DFT results

With HSE06 ΔSCF on r2SCAN+rVV10 geometries, we obtain for an O atom (bonded to H and C; accepting an H bond from O, donating an H bond to O) of intact adsorbed tBuCOOH on a-Al₂O₃ functionalized with OH at 7.2 groups/nm² (coverage = 0.90/nm2) (remark: not checked against measurements; one small patch, and a learned potential made the glass; the surface is metastable, as it has a lower form) a core-level O 1s binding-energy shift (relative to O bonded to H and C in gaseous tBuCOOH) of -0.66 eV. With RPBE, we obtain for Ag_5/F-TiN(111) (full F layer on the next N sites) (lowest-energy structure found, unreacted with the surface) (remark: the same calculation in r2SCAN+rVV10 missed its lab check; a larger cell may hold a lower, longer shape; the program warned about an electronic state; an idealized termination) a per-atom dissociation energy of the supported cluster into isolated adatoms of 1.06 eV, an energy to remove one atom from the cluster as an isolated adatom of 1.40 eV, a formation energy per atom relative to the bulk metal of 0.94 eV, an energy released per atom on forming the adsorbed cluster from free gas-phase atoms (positive if exothermic) of 1.08 eV and an energy required to break up into separate 3- and 2-atom clusters on the surface of 1.37 eV.